| Compound | System | Method | Remark | Result |
|---|---|---|---|---|
| bare a-InGaZnO<sub>4</sub> surface | C atom (bonded to O and W; one of 5 alike) of intact adsorbed W(CO)6, adsorption density 0.86 nm⁻² | r2SCAN+rVV10 | one small patch, and a learned potential made the glass; a bond of the surface opens | d(C–O) 1.14 angstrom; d(C–W) 2.03 angstrom; perpendicular height above the outermost heavy atom of the adsorbate-free substrate 2.0 angstrom |
| SiO<sub>2</sub> in the amorphous state | reaction Si-O + H2 → Si-H + H-O of one molecule with one Si-O bond, TS, one representative site with initial d(Si–O) = 1.63 Å and ∠Si–O–Si = 128°, attacked Si neighbors 4 O, leaving O neighbors 2 Si | r2SCAN+rVV10 | a learned potential made the glass | magnitude of the imaginary frequency with all other glass atoms fixed 951 1/cm; Si–O distance for the scissile bond (attacked to departing atom) 1.87 angstrom; Si–H distance (attacked atom to the molecule's attacking atom) 1.68 angstrom; distance between the attacking H of the molecule and the transferred H 1.14 angstrom; r(leaving O···transferred H) 1.12 angstrom |